Calculated properties

An In atom (with a share of the trapped electrons; neighbours O at 2.08, 2.21, 2.29 and 2.58 Å; nearest metal Ga at 2.59 Å; 3.55 Å from the defect) at interstitial H (charge -1; as a hydroxyl; nearest metals Zn at 2.4 Å, Zn at 2.5 Å, Ga at 2.5 Å, Ga at 2.5 Å and In at 2.8 Å) in InGaZnO4 with an amorphous structure was studied in DFT (r2SCAN) (remark: a learned potential made the glass; metals trap two of the electrons, and in HSE06 such forms are almost never as stable as charge +1), where its change in s-orbital occupation in the atomic sphere relative to the same atom in the defect-free structure equals 0.21.